{"formula": "the gas-phase dissociative ionization e⁻ + NbO(NH2)3 → Nb(NH2)3 + O⁺ + 2 e⁻", "xc": "B2GP-PLYP-D3(BJ)//ωB97X-D3(BJ)", "remark": "not checked against measurements; a structure keeps a stray imaginary mode", "thermodynamic threshold (T = 0 K) [eV]": 21.78}
{"formula": "hydroxylated bixbyite In2O3(111) with 3.4 bridging OH/nm²", "case": "reaction O-GaMe2* + H2O → O-GaMe(OH)* + CH4 (co-reactant's ligand exchange; following O-H* + GaMe3 → O-GaMe2* + CH4; the grafted Ga is bonded to one O and one OH of the surface), lateral cell area of 1.78 nm²", "xc": "r2SCAN+rVV10", "bond distance of the new Ga-O bond in the product state [Å]": 1.81, "bond distance of the new H-O bond in the product state [Å]": 0.96}
{"formula": "Ni(CH3C(O)CHC(CH2)O) adspecies on the (111) surface of Ni/Si-terminated NiSi", "xc": "r2SCAN+rVV10//rev-vdW-DF2", "remark": "the same calculation in rev-vdW-DF2 missed its lab check", "formation energy relative to Ni(s), CH4(g), H2O(g) and H2(g) [eV]": 3.96}
{"formula": "α-cristobalite SiO2(101) surface with 4.9 single silanol groups per nm²", "case": "O atom (in C6H20HfN3O3Sn; bonded to Hf and Sn; accepting an H bond from O) of the adsorbed product of the step Sn-O-H* + Hf(NMe2)4 → Sn-O-Hf(NMe2)3* + HNMe2 (earlier: SnCl4 binds at O-H and loses Cl as HCl, then H2O replaces the grafted group's Cl with OH, releasing HCl (three times)), surface concentration Γ = 0.61 nm⁻²", "xc": "HSE06 ΔSCF on r2SCAN+rVV10 geometries", "remark": "its lab check passed, but had no case like this; the product may have lower forms", "O 1s core ionization energy (relative to the vacuum level of the surface with no adsorbate, calibrated using one experimental peak) [eV]": 535.88, "oxygen 1s core-electron binding energy shift (ΔCEBE) from the same level in the substrate [eV]": -2.07}